DFT results

| formula | symmetry | case | method | specific surface energy [J m⁻²] |
|---|---|---|---|---|
| Ti₂Ni₂Ga(112) surface | #136 | non-spin-polarized | r2SCAN | 2.10 |
| KCu2VSe4 | Ama2 | (010) surface | r²SCAN+rVV10 | 0.24 |
| InCl₃(110) surface | #63 | a different cut | r2SCAN | 0.10 |
| antiperovskite Tb₃AlC(110) surface | - | - | r²SCAN+rVV10 | 1.44 |
| ZrSn₄O₁₀(012) surface | #2 | - | r2SCAN | 1.43 |
| Ti₃SnC₂(10-11) surface | #194 | - | LDA | 2.30 |
| BaAu₅(11-20) surface | #191 | - | r2SCAN | 0.77 |
| Rh16Pt7Cu | Cm | (010) surface | r2SCAN | 2.44 |
| YAg₈(100) surface | #139 | - | r2SCAN | 1.00 |
| Ca₃Pd₄Si₄(013) surface | #71 | - | r2SCAN | 1.17 |
| Zr₅Ge₂Sb₂(100) surface | #63 | - | r2SCAN | 1.12 |
| MgNiIn(012) surface | #70 | non-spin-polarized | PBEsol | 1.15 |